{"compound": "MgCoNi", "space_group": "Amm2, orthorhombic", "method": "DFT (r2SCAN)", "mean atomic volume [Å³ per atom]": 13}